Simulation summary

monoclinic KCaVO4 (space group P21/c) / hybrid DFT (HSE06) / computed E_g (direct): 5.76 eV / mass density: 2.34 g/cm^3 / formation energy ΔE_cp relative to the most competing phases: 24 meV atom⁻¹
cubic Cu3WO6 (space group Pa-3), temperature: 300 / Boltzmann equation in r2SCAN+U (remark: without scattering by spins) / Tr(κ_ph)/3 at 300 K from the phonon Boltzmann equation at the r2SCAN+U level: 1.58 W/(m K) / lattice thermal conductivity along the least conductive direction at 300 K (BTE, r2SCAN+U): 1.58 W/(m K) / ratio of maximum to minimum directional lattice thermal conductivity at 300 K from the Boltzmann transport equation with r2SCAN+U: 1.00
hexagonal Li2Rh2Pd (space group P63/mmc) / a learned potential, on a structure that the potential relaxed and DFT didn't / MLIP-relaxed volume (no DFT relaxation): 13.42 Å³ per atom / MLIP formation energy (MLIP-relaxed structure, no DFT relaxation): -0.133 eV/atom / ΔE_MLIP vs. competing phases (MLIP-relaxed, not DFT-relaxed): 88 meV atom⁻¹
La9BiP6S2 (space group P2/m) / DFT (r2SCAN) / mass density: 5.58 g/cm^3 / formation energy ΔE_cp relative to the most competing phases: 23 meV atom⁻¹ / energy of cohesion: 5.48 eV/atom / N(E_F): 0.24 per eV per atom
orthorhombic Sc2TiB5 (space group Cmcm) / DFT (r2SCAN) / formation energy: -0.88 eV/atom
orthorhombic Bi3Rh3O11 (space group Pmn21), (014) face / DFT (r2SCAN) / surface energy: 0.93 J m-2
cubic Ir2GaAl (space group Fm-3m) / DFT (r2SCAN) / formation energy: -0.72 eV/atom
tetragonal ReOsGaGe2 (space group I4mm) / r2SCAN+rVV10 / K_0: 223 GPa
LaTiSbO6 (space group P312) / r2SCAN+U / net magnetic moment μ: 0.00 μ_B/atom
tetragonal Pd2S (space group P42/nnm) / DFT (r2SCAN) / formation energy: -0.14 eV/atom
orthorhombic MgBe7Te8 (space group Cmc21) / r2SCAN+rVV10 / net magnetic moment μ: 0.00 μ_B/atom
orthorhombic Ag2AuIrS4 (space group Pbam) / hybrid DFT (HSE06) / formation energy: -0.27 eV/atom
cubic CaMgCoH6 (space group F-43m) / DFT (r2SCAN) / width of the transparency window above the lowest plasmon: 0.00 eV / chroma: 25 / lightness L*: 39 / red–green coordinate a*: 3 / b*: -25 / minimum ħω_p over polarizations: 1.01 eV
hexagonal lead(II) carbonate (space group P63mc) / rev-vdW-DF2 / formation energy: -1.46 eV/atom; vs experimental value: PbCO3 (cerussite, Pnma): formation enthalpy = -700 kJ/mol (298 K)
Y6Al2N (space group Fm-3m) / isotropic Eliashberg theory in r2SCAN / superconducting T_c within the isotropic approximation to Eliashberg theory: 4.5 K
BePdSe2 (space group P42/mmc) / DFT (r2SCAN) / mass density: 5.84 g/cm^3 / formation energy ΔE_cp relative to the most competing phases: 37 meV atom⁻¹ / energy of cohesion: 3.87 eV/atom